{"formula": "AlAs (aluminium arsenide)", "sg": "F-43m, No. 216", "case": "Ga_Al at the (111) intrinsic stacking fault, charge state 0", "xc": "PBEsol on r2SCAN geometries", "remark": "not checked against measurements", "ΔE_seg (site adjacent to the fault plane, nearest position, negative = segregation favored) [eV]": 0.010, "E_seg at the most stable site near the fault, negative for binding [eV]": 0.002}
{"formula": "Ru(0001), with a quarter layer of O in hcp hollows (2×2)", "case": "surface Ru atom (bonded to H, O and 9 Ru; 1.1 Å below the adsorbate-free surface's top heavy atom; one of 2 alike) beside reacted PH3 (split into PH2 (on Ru) and H (on Ru)), coverage 0.99 per nm²", "xc": "RPBE ΔSCF on r2SCAN+rVV10 geometries", "remark": "its lab check passed, but had no case like this; other products may be lower", "Ru 3d5/2 binding energy (referenced to the Fermi level, calibrated to one measured line) [eV]": 280.04, "ruthenium 3d5/2 core-electron binding energy shift (ΔCEBE) from the same level in the substrate [eV]": 0.04}
{"formula": "amorphous In-Ga-Zn oxide (In:Ga:Zn = 4:2:3)", "case": "In atom (with a share of the trapped electrons; neighbours O at 2.13, 2.17 and 2.25 Å; nearest metal In at 2.95 Å; 1.88 Å from the defect) at an O vacancy holding one H (charge -1; as H on metal; the missing O was bonded to 3 In and 1 Zn; nearest metals In at 1.9 Å, In at 2.2 Å, In at 2.2 Å, In at 2.4 Å and Zn at 2.9 Å)", "xc": "r²SCAN", "remark": "not checked against measurements; a learned potential made the glass; it may ionize in a larger cell; metals trap two of the electrons, and in HSE06 such forms are almost never as stable as charge +1; without the cell's charged background, about 0.2 eV higher per unit of positive charge; with the core hole its sign may differ", "initial-state In 1s binding energy relative to the average for indium in the defect-free film [eV]": 0.18, "ΔE_B(In 1s, initial state) with respect to the same site in the defect-free cell [eV]": -0.01}
{"formula": "N vacancy near the interface of a Si3N4 layer on the polar faces of Al0.25Ga0.75N", "case": "3.4 Å into the amorphous Si3N4 from interface 1, the metal face, (0001), of Al0.25Ga0.75N against Si3N4, total charge +2, reaction: H in the N vacancy → the vacancy + H on a nearby anion", "xc": "HISS", "remark": "one path at one site in one model; not checked against measurements", "E_TS − E_IS [eV]": 1.76, "reverse barrier [eV]": 2.10, "reaction energy, ΔE [eV]": -0.34}
{"formula": "gas-phase dissociative electron attachment e⁻ + PCl2(OiPr) → PCl2 + OiPr⁻", "xc": "B2GP-PLYP-D3(BJ)//ωB97X-D3(BJ)", "remark": "not checked against measurements", "thermochemical reaction threshold ΔE(0 K) [eV]": 2.07}
{"formula": "Si vacancy with added H near the interface of SiO2 on the polar faces of 4H-SiC", "case": "distance from interface 1 3.2 Å, within 4H-SiC, (0001) Si-face in contact with SiO2", "xc": "HSE06", "remark": "one site in one model", "net spin magnetic moment in charge state -1 [μB]": 2, "d_min of the H atom (bond to C, q = -1) [Å]": 1.097, "IAO charge of the H atom, charge state -1 [e]": 0.21, "largest atomic Hirshfeld spin population, on C, charge state -1 [μB]": 0.56}
{"formula": "Mo(110), with half a layer of O in threefold hollows (2×1), after adsorbing 10.7 Cl per nm²", "case": "removal of one surface atom as MoOCl4(g), 1.12 nm² cell", "xc": "rev-vdW-DF2//r2SCAN+rVV10", "remark": "not checked against measurements; a rebuilt layer, which a real surface needn't reach; an upper bound", "energy cost of removal at the easiest site found, with any ligands abstracted from the surface [eV]": 2.26}
{"formula": "the first transition state in the aqueous cleavage of the Ge-Si bond of GeF3-SiH3 (a cluster model of SiGe) by HF", "case": "3 further explicit waters, etchant at 1 mol/L, associative path; at this point: Ge-F forms and H transfer", "xc": "B3LYP-D4/C-PCM", "Ge-Si bond distance (bond to the leaving group) [Å]": 2.384, "unsigned wavenumber of the imaginary mode [1/cm]": 156, "length of the forming Ge–F bond [Å]": 2.377, "forming bond–leaving group bond angle [deg]": 77}
{"formula": "layer of Ti adatoms on the Si-terminated C49-TiSi2(021) surface (a < c < b setting)", "case": "surface cell area 1.36 nm²", "xc": "RPBE//rev-vdW-DF2", "remark": "not checked against measurements", "E_f per adsorbate at 0.7 nm⁻² (average, referenced to bulk Ti) [eV]": -0.48, "E_f per adsorbate at 3.7 nm⁻² (average, referenced to bulk Ti) [eV]": -0.26}
{"formula": "polar orthorhombic (Pca21) Hf0.5Zr0.5O2 with Al on 6.25% of the cation sites and compensating vacancies on 1.56% of the O sites", "case": "stress-free, one quasi-random Hf15Zr15Al2O63 cell", "xc": "LDA", "one third of the trace of the static dielectric tensor at fixed strain": 25.5, "static dielectric constant along the long a axis at fixed strain": 20.7, "low-frequency dielectric constant along [010], clamped cell": 25.5, "static relative permittivity ε_r along the polar c-axis at constant strain": 30.2}
{"formula": "fcc-Ir(111)/bcc-W(110)/fcc-Ir(111) double interface enclosing 4 atomic planes of W", "case": "layers named in order from the bottom, domain matching 15:14:15 in surface cells, strain within 1.8%, close-packed rows offset in azimuth by 11° then 11° relative to the preceding layer, two leads crystallographically aligned", "xc": "GGA-PBEsol", "remark": "the same calculation in r2SCAN missed its lab check; an idealized interface", "W/upper Ir interface work of adhesion [J/m^2]": 5.69}
{"formula": "ordered Sc0.125Al0.875N", "sg": "Cm, No. 8", "case": "point defect Si_Al, ordered alloy, Wyckoff 4b, NN: 4 N, d_avg = 1.89 Å, growth limit of lowest defect formation energy, Δμ(Si) = 0 eV, Δμ(Al) = -1.02 eV vs. elements", "xc": "r2SCAN with HSE06 band edges", "remark": "the host itself is unstable; the chemical potentials are unsure; not checked against measurements", "charge-state +1 formation energy (E_F at the VB maximum) [eV]": -3.25, "charge-state -1 formation energy (E_F at the VB maximum) [eV]": 7.22, "charge-state -2 formation energy (E_F at the VB maximum) [eV]": 12.92, "formation energy (E_F = E_g/2) [eV]": -0.58}